Compound & Symmetry & Functional & Result \\
\hline
NpPb$_2$Na$_3$Se$_6$ & #12 & r2SCAN+rVV10 & Pb 6s partial density of states at the Fermi level per eV per Pb atom 0.30; Pb 6p partial density of states at the Fermi level per eV per Pb atom 0.027; Np 6d partial density of states at the Fermi level per eV per Np atom 0.12; Np 5f partial density of states at the Fermi level per eV per Np atom 0.50; Se 4p partial density of states at the Fermi level per eV per Se atom 0.42 \\
Ta3NbC2As2 & P3m1 & r2SCAN & interband ε$_2$ at 3 eV 14; interband ε$_2$ at 5 eV 12 \\
NiPdAuIn & F-43m & r2SCAN & plasma energy ħω_p 6.57 eV; Fermi velocity v$_F$ (rms) 7.40 ×10⁵ m/s; bulk resistivity × electron mean free path 8.54 ×10⁻¹⁶ Ω m² \\
ZnCu$_2$GeTe$_2$S$_2$ & #5 & r2SCAN & elastic stiffness constant C$_{44}$ 40.8 GPa; elastic stiffness constant C$_{55}$ 28.4 GPa; elastic stiffness constant C$_{66}$ 44.4 GPa; elastic stiffness constant C$_{15}$ -11.2 GPa; elastic stiffness constant C$_{25}$ 2.2 GPa; elastic stiffness constant C$_{35}$ 10.9 GPa \\
CoCu$_2$Ba$_2$O$_2$S$_2$ & #139 & r2SCAN & 2p-projected electron count per O site in the occupied bands 5.2; centroid of the occupied O 2p PDOS (E$_{VBM}$ = 0) -3.65 eV; 3p-projected electron count per S site in the occupied bands 5.1; centroid of the occupied S 3p PDOS (E$_{VBM}$ = 0) -3.76 eV \\
CrGeOS & #44 & r2SCAN+rVV10 & nearest-neighbour bond length d(Cr–O) 1.95 Å; nearest-neighbour bond length d(Ge–O) 1.95 Å; nearest-neighbour bond length d(Cr–S) 2.34 Å \\
Ti2Ni2Sn & Cmmm & r2SCAN & ħω_p (intraband, unscreened) 3.98 eV; lowest bare plasma energy over all polarisations 2.33 eV; energy of the lowest plasmon mode 15.41 eV; solar absorptance of an opaque sample 43 %; VLT (10 nm film) 20 %; hyperbolic spectral bandwidth Δ(ħω) 0.00 eV \\
AlCo$_2$Hf$_2$ & #65 & r2SCAN & ΔH$_f$ -0.3 eV per atom \\